Computed values

We ran r2SCAN on trigonal WTi2SiC4 (space group No. 156) and found that its DOS within ~0.2 eV of EF is 0.302 states/eV per atom.
When orthorhombic Fe5Pt4Pd (space group No. 47) is calculated with AM05, the DOS within ~0.2 eV of EF is 0.655 states/eV per atom, the spin polarization near the Fermi level is -41.08 % and the max. atomic spin moment ms is 2.872 μ_B.
We ran BLYP on rhombohedral Mg2Fe3Ga (space group No. 166) and found that its DOS within ~0.2 eV of EF is 0.865 states/eV per atom, its spin polarization near the Fermi level is -43.34 % and its max. atomic spin moment ms is 2.065 μ_B.
We ran PBEsol on C15 Laves phase TaV2 and found that its DOS within ~0.2 eV of EF is 1.492 states/eV per atom.